Simulation summary

## CPbSc3 (Pm-3m, cubic)
DFT (PBEsol) results
formation energy: -0.77 eV per atom

## caesium silver bismuth chloride (P4/mmm, tetragonal)
MACE-MPA-0 (machine-learned potential) results
formation energy: -1.43 eV per atom

## As2In7N2P3 (Imm2, orthorhombic)
DFT (PBE) results
formation energy: -0.04 eV per atom

## O5Pb2Te (C2/c, monoclinic)
LAK results
remark: doubtful: it includes the strain energy of another functional's geometry
formation energy: -1.45 eV per atom

## AlGa2InO6 (R3, rhombohedral)
DFT (PBE) results
formation energy: -2.01 eV per atom

## Al2CaO6Zr (P4/mmm, tetragonal)
DFT (PBEsol) results
formation energy: -3.01 eV per atom

## AgBrINa (R3m, rhombohedral)
PBE+D3(BJ) results
formation energy: -1.09 eV per atom

## AsB2N (P-6m2, hexagonal)
optB88-vdW results
formation energy: 0.64 eV per atom

## AsO4Ta (Cmmm, orthorhombic)
DFT (PBE) results
formation energy: -1.98 eV per atom

## Cl6LiPb2Rb (P4/mmm, tetragonal)
LAK results
remark: doubtful: it includes the strain energy of another functional's geometry
formation energy: -1.57 eV per atom

## Mo4NbP6Ta (Cm, monoclinic)
PET-OMAD-S (machine-learned potential) results
formation energy: -0.85 eV per atom

## Hf3O8Sn (I2_12_12_1, orthorhombic)
MS2 results
remark: doubtful: it includes the strain energy of another functional's geometry
formation energy: -3.23 eV per atom

## HgMn3STe3 (P3m1, trigonal)
DFT (PBEsol) results
formation energy: -0.02 eV per atom

## Fe3Sn (P6_3/mmc, hexagonal)
MACE-MPA-0 (machine-learned potential) results
formation energy: 0.07 eV per atom

## In2O5Si (Pnma, orthorhombic)
DFT-LDA results
remark: doubtful: it includes the strain energy of another functional's geometry
formation energy: -2.33 eV per atom

## KLiNb2O6 (R3)
DFT (PBE) results
formation energy: -2.52 eV per atom

## Mg2CuZnO4 (Amm2)
DFT-LDA results
remark: doubtful: it includes the strain energy of another functional's geometry
formation energy: -1.93 eV per atom

## LiRuSn4 (I4/mcm, tetragonal)
SevenNet-l3i5 (machine-learned potential) results
formation energy: -0.25 eV per atom

## Mn3Cu3O8 (R-3m)
PBE+U results
formation energy: -1.48 eV per atom

## NbO8Zr3 (R-3m, rhombohedral)
DFT (PBEsol) results
formation energy: -3.22 eV per atom

## Ag4CaCdLa2 (P4/mmm, tetragonal)
DFT (PBE) results
formation energy: -0.28 eV per atom

## SrPtZn (Ima2)
SevenNet-l3i5 (machine-learned potential) results
formation energy: -0.59 eV per atom

## Ca5OTe4 (I4/mmm)
PBE+D3 results
formation energy: -1.80 eV per atom

## AlAsB2Sb2 (P3m1, trigonal)
DFT (PBEsol) results
formation energy: 0.17 eV per atom

## Ba2O6ScTa (P4/mmm, tetragonal)
DFT (PBEsol) results
formation energy: -3.27 eV per atom

## GaIn2O6Sc (R3, rhombohedral)
SevenNet-l3i5 (machine-learned potential) results
formation energy: -2.09 eV per atom

## MnNi (P-6m2, hexagonal)
SevenNet-0 (machine-learned potential) results
remark: not the ground state
formation energy: 0.09 eV per atom

## ordered In0.5Ga0.5S (P-6m2, hexagonal)
MACE-MPA-0+D3(BJ) (machine-learned potential) results
formation energy: -0.65 eV per atom

## Cs2CuAlCl6 (P4/mmm)
DFT (PBE) results
formation energy: -1.46 eV per atom

## ClP2S4Sc (P4/mmm, tetragonal)
PET-MAD-S 1.6 (machine-learned potential) results
formation energy: -0.56 eV per atom

## ordered Zn0.5Hg0.5Se (P-4m2, tetragonal)
DFT (PBE) results
formation energy: -0.46 eV per atom

## Mo2NbSc (P2/m, monoclinic)
PET-MAD-S 1.6 (machine-learned potential) results
formation energy: 0.08 eV per atom